Calculated properties

## NH2(ad) on a Rh(211) slab preloaded with 1.7 C5H4Et groups per nm², surface cell area 1.78 nm²
rev-vdW-DF2 results
Bader charge on the adsorbate (net): -0.28 e
adsorbate-induced work function change: -0.15 eV
top harmonic vibrational frequency of the adsorbed species: 3445 cm-1

## a-SiO2 slab carrying 1.4 free OH per nm² of surface, etch step (*O)3SiF + HF(g) + H2O(g) → (*O)2SiF2 + *OH + H2O(g) (HF breaking the Si-O back bond, with H2O as the proton's relay), reacting Si: initial d(Si-F) = 1.58 Å, d(Si-O) = 1.63, 1.63, 1.65 Å, 1.65 Å bond broken, 1.45 nm² supercell
HSE06-D3(BJ)//r2SCAN+rVV10 results
remark: one patch of a glass that a learned potential made; one site of one small amorphous model; the surface is metastable, as it has a lower form
computed pre-reaction bandgap of the thin slab with surface states: 6.94 eV
E_HOMO − E_vac of the slab before reaction: -8.98 eV
lowest unoccupied level of the slab relative to the vacuum level before reaction: -2.03 eV

## aluminum nitride (AlN), Sc-for-Al substitution neighboring a N self-interstitial, charge 0, spin 1/2, about Cs symmetry, nucleus: Al with 5 N at 1.88 to 2.03 Å, 2.01 Å from the atom with the most spin
DFT-HSE06 results
e²qQ/h of ²⁷Al: 11.6 MHz
EFG asymmetry parameter η: 0.40
Voronoi atomic spin population ρ: 0.021 electrons
Ns↑ − Ns↓ in the atom's PAW sphere: -0.005 electrons
net p-electron spin within the atom's projector augmented-wave sphere: -0.005 electrons
d-projected spin magnetization within the atom's PAW sphere: 0.017 electrons

## bare α-Al2O3(0001), top Al atom (originally bonded to 3 O) carrying 3 Cl and 1 en (the surface has 3 H on its O atoms; en = ethylenediamine), 1.37 nm² cell
r2SCAN+rVV10 results
remark: a state may be metastable
Bader atomic charge of Al: 2.52 e
overall QTAIM (Bader) charge of the ligands: -2.52 e
outward displacement of the Al atom: 2.08 angstrom
shortest bond distance from the Al atom to the surface: 1.85 angstrom
number of remaining Al–surface bonds: 1

## hydroxylated monoclinic HfO2(-111), with 2.3 terminal OH and 2.3 bridging OH per nm², band of the antisymmetric C-H stretch of CH3 bonded to C (3 modes per cell) at the reacting site after the step O-H* + GaEt3 → O-GaEt2* + C2H6, 1.3 nm² cell
rev-vdW-DF2 results
remark: not checked against measurements; the product may have lower forms
integrated IR absorption intensity per cell, polarised along the surface normal: 41 km/mol

## amorphous In-Ga mixed oxide with a molar In-to-Ga ratio of 2:1, In atom (bonded to 5 O; 3.82 Å from the defect) at an O vacancy holding one H (charge +1; as H on metal; the missing O was bonded to 2 In and 1 Ga; nearest metals Ga at 1.9 Å, In at 2.1 Å, In at 2.2 Å, In at 3.4 Å and In at 3.6 Å)
HSE06 on r2SCAN geometries results
remark: such values missed their lab check, which had only other elements; a learned potential made the glass; the sign means little, as η is near 1
¹¹⁵In quadrupolar coupling constant C_Q: 378 MHz

## OH/H-terminated Si(100)-(2×1) (one of each per dimer, all OH on the same side of the dimer row), I atom (bonded to Si of the surface; accepting an H bond from O) of reacted HI (split into I (on Si) and H (on Si)), adsorbate coverage of 0.85 per nm²
PBEsol ΔSCF on r2SCAN+rVV10 geometries results
remark: its lab check passed, but had no case like this; the surface is metastable, as it has a lower form; other products may be lower
I 3d5/2 core ionization energy (relative to the vacuum level of the surface with no adsorbate, calibrated using one experimental peak): 624.23 eV

## GaN(10-10), with one NH2 on each top Ga and one H on each top N, etch step *Ga + *NH2 + HCl(g) + H2O(g) → *Ga-Cl + H2O(g) + NH3(g) (HCl turning NH2 into NH3, with H2O as the proton's relay), 0.99 nm² cell
r2SCAN+rVV10 results
remark: the saddle covers only a later part of the step
computed band gap of the thin slab at the transition state, including surface states: 2.53 eV